First-principles data

Mg2AgGaTe4 [#121]
functional: LDA
CBM effective mass: 0.12 m₀

BiNbO4 (bismuth niobate) [#13]
functional: TASK
CBM effective mass: 1.34 m₀

In3GaAl2P6 [P-4m2]
functional: PBEsol
CBM effective mass: 0.14 m₀

ScIn2BN4 [C2/m]
functional: r²SCAN
CBM effective mass: 0.15 m₀